Calculated properties

At the r²SCAN level, LaRhAu (Pmma) shows a η of the EFG at Rh of 0.70.